First-principles data

Na₂Tl₂B₁₀O₁₇ in C2/c by DFT (r2SCAN) -> EFG Vzz (Na) -1.28 ×10²¹ V/m², η of the EFG at Na 0.54, absolute value of the nuclear quadrupole coupling constant of sodium 3.22 MHz, highest Na NQR frequency 1.69 MHz, EFG Vzz (Tl) 7.19 ×10²¹ V/m², η of the EFG at Tl 0.52
SrAgZn2F8 in I-4 by DFT (r2SCAN) -> mean Bader atomic volume of silver 14.6 Å3, mean Bader atomic volume of strontium 15.7 Å3, mean Bader atomic volume of zinc 9.7 Å3, mean Bader atomic volume of fluorine 13.8 Å3
Sc₂Rh₂Zn₁₅ in R3̄m by DFT (r2SCAN) -> EFG Vzz (Sc) -1.46 ×10²¹ V/m², η of the EFG at Sc 0.00, absolute value of the nuclear quadrupole coupling constant of scandium 7.76 MHz, highest Sc NQR frequency 1.66 MHz, EFG Vzz (Rh) 4.02 ×10²¹ V/m², η of the EFG at Rh 0.00
Cs₂RbCaF₅ in Immm by DFT (r2SCAN) -> ΔEf -3.3 eV atom⁻¹
Mn₂Al₅ in C2/m by DFT (r2SCAN) -> average spin moment ms per Mn site including the moments it induces 2.77 μB
Mn₂TeSe₂ in Immm by DFT (r2SCAN) (remark: metallic, and in good metals electrons carry most of the heat) -> bulk-to-shear modulus ratio 2.04, speed of longitudinal sound waves 3.56 km s⁻¹, shear sound velocity 1.94 km s⁻¹, average sound speed v_avg 2.16 km s⁻¹, Debye temperature θD 224 K, minimum lattice thermal conductivity 0.50 W/m-K
Sc₃IrZn₃Ge₂ in P6̄2m by DFT (r2SCAN) -> reflectivity at 450 nm 50 %, reflectivity at 550 nm 42 %, reflectivity at 633 nm 51 %, reflectivity at 650 nm 51 %
C18H14Cl4CuN4O10 in P-1 by r2SCAN+rVV10 -> mean Bader atomic volume of copper 9.3 Å3, mean Bader atomic volume of carbon 8.2 Å3, mean Bader atomic volume of oxygen 15.6 Å3, mean Bader atomic volume of nitrogen 13.2 Å3, mean Bader atomic volume of hydrogen 3.4 Å3, mean Bader atomic volume of chlorine 27.9 Å3
TiPd2Au2 in P21/m by DFT (r2SCAN) -> ε2^inter(0.5 eV) 76, ε2^inter(0.75 eV) 43, ε2^inter(1 eV) 26, ε2^inter(1.25 eV) 27, ε2^inter(1.5 eV) 27, ε2^inter(2 eV) 26
Ba₅In₂Ga in Pbam by DFT (r2SCAN) -> nearest-neighbour Ba–Ga distance 3.29 angstrom, nearest-neighbour Ba–In distance 3.61 angstrom
Ca₂In₅Bi₅ in C2/m by r2SCAN+rVV10 -> ε2^inter(3 eV) 13, ε2^inter(5 eV) 4.8
GdTl3 in Pm-3m by DFT (r2SCAN) -> largest on-site spin moment (sphere-integrated) 7.23 μB
Sc₆AuSb₂ in P6̄2m by DFT (r2SCAN) -> magnetization M 0.6 μB/atom
Zr₂Ni₂Ga in P4/mbm by DFT (r2SCAN) -> mean Bader charge on zirconium atoms 1.51 e, mean Bader charge on nickel atoms -1.22 e, mean Bader charge on gallium atoms -0.58 e
Pd₅Cu₂Te in I4/mmm by DFT (r2SCAN) -> D(EF) with spin-orbit interaction 0.35 per eV per atom
Sc₄BiSb₂ in I4̄2d by DFT (r2SCAN) -> average spin moment ms per Sc site including the moments it induces 0.74 μB